Within transition-state theory with Eckart tunneling on ωB97M-V//ωB97X-D3(BJ), the gas-phase formation of Ta(CH3)3(PH2)Cl and HCl from Ta(CH3)3Cl2 and PH3 by protonolysis (remark: this method missed its lab check on rates) is found to have a log10 of the fraction of collisions leading to reaction at 100 °C (high-pressure limit) of -24.8, a log10 of the fraction of collisions leading to reaction at 200 °C (high-pressure limit) of -20.4, a log10 of the fraction of collisions leading to reaction at 300 °C (high-pressure limit) of -17.5 and a log10 of the fraction of collisions leading to reaction at 400 °C (high-pressure limit) of -15.5.
The (Al(C) + Al(C)) complex in carbon [Fd-3m] (charge +1, spin 1/2, about Cs symmetry, nucleus: C with 3 C at 1.50 to 1.53 Å and 1 Al at 1.86 Å, 2.8 Å from the atom with the most spin, mean of 2 alike) was studied in PBEsol on HSE06 geometries, where its ¹³C Fermi contact term a equals 10.8 MHz, its ¹³C anisotropic hyperfine parameter b (A∥ = a + 2b) equals 7.57 MHz and its Voronoi spin population of the atom equals 0.062 electrons.
Within LC-ωPBE-D3(BJ)/SMD//B3LYP-D4, the aqueous cleavage of the Si-H bond of SiH-H on an edge of a ten-atom cage cut from silicon and capped with H, as on a (100) face (a cluster model of silicon) by OH⁻ with N(CH3)4⁺ (3 further explicit waters, etchant at 1 mol/L, its parts already together, associative path) (remark: this method missed its lab check) is found to have a reactant-complex free energy at 25 °C, referenced to the free reactants of 22.5 kJ/mol, a free energy of the Si–O bond-forming transition state TS1 relative to the isolated reactants at 25 °C of 48.6 kJ/mol, a relative Gibbs energy of intermediate 1 (adduct, 25 °C, separated reactants = 0) of 29.7 kJ/mol, a free energy of the second transition state (Si–H bond breaking) relative to the isolated reactants at 25 °C of 57.4 kJ/mol, a Gibbs free energy of the second intermediate (bond cleaved, new group on the central atom) relative to the separated reactants at 25 °C of 50.2 kJ/mol and a relative free energy of the product complex (PC) at 25 °C, with the sum of the isolated reactants set to zero of -52.1 kJ/mol.
The point defect O(i) in ordered Hf0.5Zr0.5O2 [Pc] (net spin 0 μB at charge +2 and 1 μB at charge +1, in a metastable form at charge +2) was studied in HSE06 hybrid DFT (remark: one charge is never the lowest (negative U); one vibration describes it poorly; the host also self-traps holes; such barriers missed their lab check, and real ones can be far lower), where its classical h⁺ capture barrier (CCD curve crossing, q_initial = +1) equals 0.52 eV.